clean Mo(110) surface, surface Mo atom (bonded to 10 Mo, and to I of the adsorbate; level with the adsorbate-free surface's top heavy atom; one of 8 alike) beside reacted TiI4 (split into I3Ti (on Mo) and I (on Mo)), coverage 0.89 per nm² by r2SCAN on r2SCAN+rVV10 geometries (remark: other products may be lower) → Mo Bader charge (ground state) 0.02 e, Mo Bader charge (core-hole state, incl. hole charge) -0.40 e, range of initial-state Mo 3d5/2 core-level shifts among like atoms (max − min) 0.06 eV
bare (111) surface of cubic bixbyite In$_2$O$_3$, Mo atom (in F5Mo; bonded to 5 F, and to O of the surface) of reacted MoF6 (split into F5MoO (with O from the slab, on In) and F (on In)), coverage 0.56 per nm² by r2SCAN on r2SCAN+rVV10 geometries (remark: other products may be lower; less sure, as electrons probably drifted into a level that the hole pulls down) → Mo Bader charge (core-hole state, incl. hole charge) 2.69 e, extra electrons in the adsorbate's Bader volumes with the core hole relative to the ground state (overestimate of charge transfer) 1.01
2H-molybdenum(IV) sulfide, complex formed by carbon at the sulfur position and selenium at the sulfur position (CS–SeS), 2H polytype, at the measured lattice, charge 0 by DFT-r2SCAN → average net Bader charge of 3 molybdenum atoms at a distance of 1.9 Å from the defect centre 1.28 e, average net Bader charge of 6 sulfur atoms at a distance of 3.4 Å from the defect centre -0.65 e, average net Bader charge of 3 molybdenum atoms at a distance of 3.7 Å from the defect centre 1.26 e, average net Bader charge of 5 sulfur atoms at a distance of 3.7 Å from the defect centre -0.63 e
Mo atom inserted into amorphous Ge$_2$As$_3$Se$_5$, charge 0, mean over cells by DFT-r2SCAN (remark: a learned potential made the glass; charge or spin leaves the guest in some cells; a saddle is unconfirmed) → Bader charge of molybdenum (Mo) at the saddle point of the diffusion hop 0.98 e, N↑ − N↓ at the saddle point of migration 1 μB, nearest-neighbour distance of Mo at the migration saddle point 2.46 Å, E$_{strain}$ of the glass (transition state of migration) 4.17 eV
Mo atom inserted into amorphous La$_2$Si$_2$O$_7$, charge 0, mean over cells by DFT-r2SCAN (remark: a learned potential made the glass) → Bader charge of Mo in the initial state of the migration 0.72 e, total magnetic moment in the initial state of migration 4 μB, d$_{NN}$(Mo) in the initial state of migration 2.05 Å, strain energy of the amorphous host at the initial state of the hop 3.29 eV
Au (Fm-3m), Mo migration by the vacancy mechanism, on Au's site, paired with a vacancy of Au by DFT-r2SCAN → molybdenum Bader net charge in the minimum-energy state 1.10 e, magnetic moment of the molybdenum atom in the minimum-energy configuration 2.44 μB, ground-state relaxation volume -6.3 Å3, d$_{min}$(Mo-Au) in the lowest-energy configuration 2.87 Å
RhSi (Pnma), Mo migration by the interstitial mechanism, axes b < a < c by DFT-r2SCAN → molybdenum Bader net charge in the minimum-energy state 0.50 e, magnetic moment of the molybdenum atom in the minimum-energy configuration 0.68 μB, ground-state relaxation volume 23.1 Å3, d$_{min}$(Mo-Si) in the lowest-energy configuration 2.46 Å, d$_{min}$(Mo-Rh) in the lowest-energy configuration 2.61 Å
interstitial Mo in a-SiCN:H with 21 at.% H, charge 0, mean over cells by DFT-r2SCAN (remark: the glass is a bond-switching model; the guest binds to a flaw of the glass in some cells) → Bader charge of Mo in the initial state of the migration 0.91 e, total magnetic moment in the initial state of migration 1 μB, d$_{NN}$(Mo) in the initial state of migration 1.86 Å, strain energy of the amorphous host at the initial state of the hop 1.55 eV
clean Pt(111) surface, Mo atom (in C5MoO5; bonded to 4 C and O, and to 2 Pt of the surface) of reacted Mo(CO)6 (split into C5MoO5 (on Pt) and CO (on Pt)), coverage 0.94 per nm² by r2SCAN on r2SCAN+rVV10 geometries (remark: other products may be lower) → Mo Bader charge (ground state) 1.46 e, Mo Bader charge (core-hole state, incl. hole charge) 1.06 e, extra electrons in the adsorbate's Bader volumes with the core hole relative to the ground state (overestimate of charge transfer) 1.06
clean Ru(0001) surface, Mo atom (bonded to 8 C, and to 4 Ru of the surface) of intact adsorbed Mo(C6H6)2, coverage 0.99 per nm² by r2SCAN on r2SCAN+rVV10 geometries (remark: partly dissociated, with a bond stretched by over 18%; at best metastable, as a reacted form is lower) → Mo Bader charge (ground state) 1.05 e, Mo Bader charge (core-hole state, incl. hole charge) 0.64 e, extra electrons in the adsorbate's Bader volumes with the core hole relative to the ground state (overestimate of charge transfer) 1.18